When the band of the antisymmetric Si-O stretch of O bonded to two Si (one mode per cell) at the reacting site after the step O-H* + Si(nPr)Cl3 → O-Si(nPr)Cl2* + HCl on amorphous SiO₂ with 4.1 OH/nm² (cell covering 1.5 square nanometres) is calculated with rev-vdW-DF2 (remark: such values missed their lab check in r2SCAN+rVV10; one small patch, and a learned potential made the glass; the product may have lower forms), the ω_harm is 1107 cm⁻¹.

When H at an interstitial site in 3C-CSi (F4̄3m) (3C polytype, charge -1, Td symmetry, local vibrational mode: the only one, 3-fold degenerate) is calculated with PBEsol at r2SCAN's lattice, the harmonic vibrational wavenumber is 1399 cm⁻¹.

When a gain peak (mostly the antisymmetric deformation of CH3 bonded to Si; the higher in wavenumber of 2 such) in the infrared difference spectrum (after less before, reacting groups only, field normal to the surface, 20 cm-1 line width) of the step O-H* + SiMe3Cl → O-SiMe3* + HCl on hydroxylated α-Al₂O₃(0001) surface with 15.3 bridging OH groups per nm² (cell covering 1.4 square nanometres) is calculated with r2SCAN+rVV10 (remark: such values missed their lab check in r2SCAN+rVV10; the product may have lower forms), the ω_harm is 1487 cm⁻¹.

We ran r2SCAN+rVV10 on the band of the symmetric Hf-Cl stretch of Cl bonded to Hf (one mode per cell) at the reacting site after the step Si-H* + HfCl4 → Si-HfCl3* + HCl on Si(111):H with one H on every atop site (cell covering 1.2 square nanometres) (remark: the product may have lower forms) and found that its ω_harm is 387 cm⁻¹.

When the band of the rock of CH3 bonded to N (mixed with the antisymmetric Hf-N stretch of N bonded to two C and Hf; the 3rd highest in wavenumber of 3 such; 2 modes per cell) at the reacting site after the step N-H* + Hf(NMe2)4 → N-Hf(NMe2)3* + HNMe2 on β-Si3N4(0001) with 6.0 NH2 and 6.0 NH per nm² (1.5 nm² cell) is calculated with PBEsol (remark: such values missed their lab check in r2SCAN+rVV10; the product may have lower forms), the ω_harm (intensity-weighted mean) is 501 cm⁻¹.

When a gain peak (mostly the antisymmetric deformation of CH3 bonded to O) in the infrared difference spectrum (after less before, reacting groups only, field normal to the surface, 20 cm-1 line width) of the step O-H* + Hf(OMe)4 → O-Hf(OMe)3* + MeOH on hydroxylated monoclinic HfO₂(1̄11) with terminal and bridging OH densities of 2.3 and 2.3 nm⁻² respectively (cell covering 1.3 square nanometres) is calculated with r2SCAN+rVV10 (remark: such values missed their lab check in r2SCAN+rVV10; the product may have lower forms), the ω_harm is 1498 cm⁻¹.

When the band of the Mo-O stretch of O bonded to Mo (mixed with the bend of NH bonded to Al and Mo; the higher in wavenumber of 2 such; one mode per cell) at the reacting site after the step N-H* + MoO2Cl2 → N-MoO2Cl* + HCl on AlN(101̄0) surface with each top-layer Al capped by one NH₂ and each top-layer N by one H (cell covering 0.9 square nanometres) is calculated with rev-vdW-DF2 (remark: the product may have lower forms), the ω_harm is 960 cm⁻¹.